Computed values

compound, symmetry, system, method, remark, surface energy [J/m²], experimental value
ordered PbZr0.75Ti0.25O3(100) surface, #6, -, r²SCAN, -, 0.9, -
LaMg3Pd2, P6/mmm, (11-21) surface, r²SCAN, -, 0.9, -
Pt5Al2O4(01-11) surface, #164, -, r²SCAN, -, 1.6, -
ZrF4·3H2O(110) surface, #2, -, r2SCAN+rVV10, -, 0.4, -
TaPt3(010) surface, #59, -, r²SCAN, -, 2.0, -
Y3Te4(0001) surface, #166, -, r2SCAN+rVV10, -, 0.1, -
Nb3Ag(211) surface, #223, -, r2SCAN+rVV10, -, 2.4, -
RbNi2CoO6, C2/m, "(001) surface, no spin", r2SCAN+U, may be polar, 1.1, -
SiO2 (silicon dioxide), #5, (20-1) surface plane, r²SCAN, -, 2.2, "SiO2 (amorphous): mean surface energy 0.26 J/m² (296 K, total surface energy (enthalpy), heat of solution)"
Cs2Lu4Ga4Hf4O21, P3, (0001) surface, r²SCAN, -, 0.2, -
TlSmW2O8(110) surface, #15, -, r2SCAN+rVV10, -, 0.9, -
ReBr3, R-3m, (11-23) surface, r²SCAN, -, 0.0, -